Formula & Space group & Case & Theory & Remark & Result \\
\hline
TiSc$_2$S$_4$ & #65 & - & PBEsol+SOC & - & density of states within about 0.2 eV of the Fermi energy 0.613 states/eV per atom \\
RuLa$_2$NaO$_6$ & #12 & - & HSEsol & not the ground state; doubtful & m$_e$* 1.36 m0 \\
AuPdCa$_2$ & #225 & - & PET-OMat-S (machine-learned potential) & without LO-TO splitting & highest phonon wavenumber at q = 0 (without LO–TO splitting) 202 1/cm \\
Y$_4$NS$_3$ & #139 & - & GGA-PBEsol & - & bulk elastic modulus 109 GPa \\
Ag$_3$RbTe$_2$ & #164 & +0.8% isotropic strain within the (0001) plane & HSE & - & calculated band gap 2.42 eV \\
FePt$_2$Ir & #47 & - & GGA-PBEsol & not the ground state & VRH Poisson's ratio 0.322; v$_L$ (polycrystal) 4.698 km/s; polycrystalline transverse sound velocity 2.408 km/s; Debye temperature (elastic) 333.1 K \\
Cu2VS4 & P-42m & +2.4% biaxial strain in the (001) plane & HSE06+D3(BJ) & - & density of states within about 0.2 eV of the Fermi energy 0.572 states/eV per atom; strain energy 7.443 meV atom⁻¹; ⟨σ$_∥$⟩ (tension positive) 2.585 GPa \\
Cu$_2$AgMg & #123 & - & GGA-PBEsol & without LO-TO splitting & highest phonon wavenumber at q = 0 (without LO–TO splitting) 288 1/cm \\
Fe$_5$Mn & #216 & P = 5 GPa & CHGNet 0.3.0 (machine-learned potential) & - & atomic volume 11.4 Å³/atom \\
BeNaAs & #129 & - & r²SCAN & - & ε(0) 12.7 \\
Sn$_2$La & #164 & - & HSE & - & atomic volume 30.2 Å³/atom \\
CdCa$_2$IBr$_5$ & #8 & +2.4% axial strain along [010] at fixed cross-section & r2SCANh+SOC & - & calculated band gap 3.75 eV \\